Computed values

* AlTi6As2 [P31m, No. 157], neutral V_Ti (11-fold site), simulation box of 27 atoms: PBEsol (remark: doubtful: a label or description may not fit the structure that was computed) density of states within about 0.4 eV of the Fermi level 0.834 states/eV per atom
* Al2CuRh3 [P4/mmm, No. 123], neutral V_Cu, simulation box of 24 atoms: LDA density of states within about 0.4 eV of the Fermi level 0.673 states/eV per atom
* In3As2Sb [P-3m1, No. 164], neutral V_In (next to 6 As), simulation box of 24 atoms: HSE12s density of states within about 0.4 eV of the Fermi level 0.415 states/eV per atom
* Ca3Au9Sn2 [C2/m]: r2SCAN density of states within about 0.4 eV of the Fermi level 0.352 states/eV per atom
* CoY3Te [P21/m, No. 11]: r2SCAN density of states within about 0.4 eV of the Fermi level 0.824 states/eV per atom
* Sn8IrLa2 [Cmmm, No. 65], Bi_Sn (site 2 of 3), site fraction 1/24: r2SCAN density of states within about 0.4 eV of the Fermi level 0.425 states/eV per atom
* NbSc2Si2 [P4/mbm, No. 127], Zr_Nb, site fraction 1/6: r²SCAN+SOC density of states within about 0.4 eV of the Fermi level 0.770 states/eV per atom
* RhSn2 [I4/mcm], Ge substituting for Sn, 1 in 16: PBEsol density of states within about 0.4 eV of the Fermi level 0.380 states/eV per atom
* Sr3Ag2Zn2P4 [P-3m1], Se substituting for P (4-fold site), 1 in 16: r2SCAN density of states within about 0.4 eV of the Fermi level 0.120 states/eV per atom
* Hf2Ti5C2N5 [C2/m, No. 12], neutral V_Hf, simulation box of 42 atoms: TM density of states within about 0.4 eV of the Fermi level 0.297 states/eV per atom
* TaScC2 [Pmmn, No. 59], B_C (next to 2 Sc and 4 Ta), 25% B-doped: LDA density of states within about 0.4 eV of the Fermi level 0.273 states/eV per atom
* Al2GaCo3 [P4/mmm, No. 123], Hg_Ga, site fraction 1/4: r²SCAN+rVV10 density of states within about 0.4 eV of the Fermi level 0.459 states/eV per atom
* RuRh3 [I4/mmm], neutral Ru vacancy, 32-atom cell: MS0 density of states within about 0.4 eV of the Fermi level 1.135 states/eV per atom
* Ni2CoSb [P4/mmm, No. 123], Sn_Sb, 25% Sn-doped: HSE06 density of states within about 0.4 eV of the Fermi level 0.522 states/eV per atom
* NiZr5Sb3 [P63/mcm, No. 193], Co_Ni, 25% Co-doped: r2SCAN density of states within about 0.4 eV of the Fermi level 0.636 states/eV per atom
* niobium disulfide (NbS2) [P-6m2, No. 187], P_S (site 3 of 4), site fraction 1/24: r2SCAN density of states within about 0.4 eV of the Fermi level 0.691 states/eV per atom
* γ-titanium aluminide, Ba_Ti, site fraction 1/16: OFR2 density of states within about 0.4 eV of the Fermi level 0.864 states/eV per atom
* PbY3C [Pm-3m, No. 221], Bi_Pb, site fraction 1/8: PBEsol density of states within about 0.4 eV of the Fermi level 0.450 states/eV per atom
* Ni6Ge2Si [P-62m]: vdW-DF3-opt2 density of states within about 0.4 eV of the Fermi level 0.433 states/eV per atom
* Ti2Ni3Si4 [P-3m1], Hf substituting for Ti, 1 in 8: MS0 density of states within about 0.4 eV of the Fermi level 0.411 states/eV per atom
* ordered LaAl0.25In0.75O [I4mm, No. 107]: N12 density of states within about 0.4 eV of the Fermi level 0.452 states/eV per atom, energy of mixing from LaInO and LaAlO in the P4/nmm structure 6.245 meV/atom
* BiLa2O2 [I4/mmm, No. 139], Se_O, site fraction 1/10: LDA density of states within about 0.4 eV of the Fermi level 0.204 states/eV per atom
* YMg4Sr3 [P4/mmm, No. 123], neutral V_Y, simulation box of 32 atoms: HSE06 density of states within about 0.4 eV of the Fermi level 0.728 states/eV per atom
* Al4RhSrSi2 [P4/mmm, No. 123]: r²SCAN+SOC density of states within about 0.4 eV of the Fermi level 0.221 states/eV per atom